{"formula": "HZO (HfZrO4)", "sg": "Pc", "case": "Ta_Hf-Y_Zr complex, polar orthorhombic phase, Hf and Zr in alternate (001) planes, charge -1, spin 1/2, about C1 symmetry, nucleus: Ta with 7 O at 1.95 to 2.29 Å, part of the defect and with the most spin", "xc": "DD-PBE0 on HSE06 geometries", "net spin on the atom (in its Voronoi cell) [electrons]": 0.675}
{"formula": "monoclinic zirconia", "sg": "P21/c", "case": "Cl_O-N_O complex, charge -1, spin 1/2, on the O site with 4 Zr at a mean 2.21 Å and the O site with 3 Zr at a mean 2.09 Å, about C1 symmetry, nucleus: O with 4 Zr at 2.15 to 2.28 Å, 3.75 Å from the atom with the most spin", "xc": "r2SCAN on HSE06 geometries", "net spin on the atom (in its Voronoi cell) [electrons]": 0.023}
{"formula": "polar orthorhombic hafnium oxide", "sg": "Pca21", "case": "La_Hf, charge +1, spin 1, about C1 symmetry, nucleus: Hf with 7 O at 2.03 to 2.26 Å, 8.28 Å from the atom with the most spin", "xc": "r2SCAN on HSE06 geometries", "remark": "a lower, rearranged state exists; the defect's images may have set the spin's place; the electron may be partly the host's own", "net spin on the atom (in its Voronoi cell) [electrons]": 0.006}
{"formula": "silicon (Si)", "case": "B_Si-Ni_i complex, charge 0, spin 1/2, about Cs symmetry, nucleus: Si with 4 Si at 2.36 to 2.38 Å, 2.93 Å from the atom with the most spin, mean of 2 alike", "xc": "PBEsol on HSE06 geometries", "remark": "another electronic state than HSE06's", "net spin on the atom (in its Voronoi cell) [electrons]": 0.005}
{"formula": "hexagonal lanthanum oxide", "case": "Hf_La-V_La complex, charge -1, spin 1/2, about C1 symmetry, nucleus: La with 7 O at 2.36 to 2.86 Å, 2.86 Å from the atom with the most spin", "xc": "DFT-HSE06", "remark": "this charge is never the stable one; not fully relaxed", "net spin on the atom (in its Voronoi cell) [electrons]": -0.010, "net p spin on the atom (in its PAW sphere) [electrons]": -0.001, "net d spin on the atom (in its PAW sphere) [electrons]": -0.005, "net f spin on the atom (in its PAW sphere) [electrons]": -0.001}
{"formula": "sinoite (disilicon dinitride oxide)", "case": "Co_Si, charge -2, spin 3/2, about C1 symmetry, nucleus: Si with 1 O at 1.64 Å and 3 N at 1.65 to 1.75 Å, 3.16 Å from the atom with the most spin", "xc": "DD-PBE0 on HSE06 geometries", "net spin on the atom (in its Voronoi cell) [electrons]": 0.006}
{"formula": "alpha-quartz silica", "case": "Ir_i, charge +2, spin 1/2, about C1 symmetry, nucleus: Ir with 5 O at 2.01 to 2.47 Å, part of the defect and with the most spin", "xc": "DFT-HSE06", "net spin on the atom (in its Voronoi cell) [electrons]": 0.853, "net s spin on the atom (in its PAW sphere) [electrons]": 0.214, "net p spin on the atom (in its PAW sphere) [electrons]": 0.004, "net d spin on the atom (in its PAW sphere) [electrons]": 0.747}
{"formula": "4H-silicon carbide", "case": "defect pair of antisite C on the Si sublattice and vanadium substituting for Si, 4H polytype, charge -1, spin 1, on the quasi-cubic site of Si and the quasi-cubic site of Si, about C1 symmetry, nucleus: Si with 4 C at 1.85 to 1.91 Å, 3.06 Å from the atom with the most spin", "xc": "PBEsol on HSE06 geometries", "net spin on the atom (in its Voronoi cell) [electrons]": 0.013}
{"formula": "gallium arsenide (GaAs)", "case": "W_Ga, charge 0, spin 1/2, about D2d symmetry, nucleus: Ga with 4 As at 2.45 to 2.47 Å, 4.02 Å from the atom with the most spin, mean of 8 alike", "xc": "DD-PBE0 on HSE06 geometries", "remark": "the ground state is unsure", "net spin on the atom (in its Voronoi cell) [electrons]": 0.004}
{"formula": "BN", "sg": "F-43m", "case": "Mn on B's site, charge +2, spin 1, about Td symmetry, nucleus: Mn with 4 N at 1.73 Å, part of the defect and with the most spin", "xc": "DD-PBE0 on HSE06 geometries", "net spin on the atom (in its Voronoi cell) [electrons]": 2.194}
{"formula": "gallium phosphide (GaP)", "case": "Nb_Ga, charge +1, spin 1/2, about D2d symmetry, nucleus: Nb with 4 P at 2.42 Å, part of the defect and with the most spin", "xc": "DFT-HSE06", "net spin on the atom (in its Voronoi cell) [electrons]": 0.828, "net s spin on the atom (in its PAW sphere) [electrons]": 0.008, "net p spin on the atom (in its PAW sphere) [electrons]": 0.004, "net d spin on the atom (in its PAW sphere) [electrons]": 0.689}
{"formula": "aluminum nitride (AlN)", "case": "Ge_Al-Y_Al complex, charge 0, spin 1/2, about C1 symmetry, nucleus: Ge with 4 N at 1.91 to 1.96 Å, part of the defect and with the most spin", "xc": "DD-PBE0 on HSE06 geometries", "remark": "this charge is never the stable one", "net spin on the atom (in its Voronoi cell) [electrons]": 0.274}